DFT results

With HSE06 + transition-state theory with a kT/h prefactor, we obtain for a Si DB backed by three Si atoms near the Si(001)/HfO2 interface (0.6 Å into the Si from interface 1, the upper (001) face of Si against HfO2, total charge 0, reaction: Si-H → bare Si + H in a nearby bond) (remark: one path at one site in one model; the products have a lower arrangement; this method missed its lab check) a log10 of the zero-point-corrected reverse rate per second (at 125 °C) of 6.3 and a log10 of the zero-point-corrected reverse rate per second (at 400 °C) of 9.3.

With HISS + transition-state theory with a kT/h prefactor, we obtain for an O₂Si-back-bonded Si dangling bond near the SiO2/Si(110) interface (1.4 Å into the amorphous SiO2 from interface 1, total charge +1, reaction: Si-H → bare Si + H in a nearby bond) (remark: one path at one site in one model; the same calculation in HSE06 missed its lab check) a log10 of the zero-point-corrected reverse rate per second (at 125 °C) of 5.7 and a log10 of the zero-point-corrected reverse rate per second (at 400 °C) of 8.9.